Crystal & System & Functional & Remark & Result \\
\hline
aqueous cleavage of the Si-O bond of Si(OH)2F-OH by F⁻ with NH4⁺ & 3 further explicit waters, etchant at 1 mol/L, its parts already together, associative path & LC-ωPBE-D3(BJ)/SMD//B3LYP-D4 & this method missed its lab check; a structure keeps a stray imaginary mode & free energy of intermediate 2 (an adduct) with respect to the isolated reactants at 25 °C 47.4 kJ/mol \\
breaking of the Ga-Sb bond in a cluster model of GaSb, Ga(OH)$_2$(H$_2$O)-SbH$_2$, on reaction with HF in the aqueous phase & 3 further explicit waters, etchant at 1 mol/L, a path on which the metal first binds the new group & LC-ωPBE-D3(BJ)/SMD//B3LYP-D4 & this method missed its lab check; includes the metal's uptake of water; the metal may hold too few waters & Gibbs energy of the second intermediate relative to the separated reactants (with the bond broken and a new group other than water on the metal, 25 °C) 63.4 kJ/mol \\